Calculations on the gas-phase reaction SnH3(NHMe) → SnH4 + HN=CH2 with ωB97M-V//PBE0-D3(BJ) (remark: not checked against measurements) yield an activation enthalpy at 298 K (one step) of 270.6 kJ/mol, a Gibbs energy of activation at 298 K and 1 bar (one step) of 275 kJ/mol, a Gibbs energy of activation at 500 K and 1 bar (one step) of 277 kJ/mol and a Gibbs energy of activation at 700 K and 1 bar (one step) of 279 kJ/mol.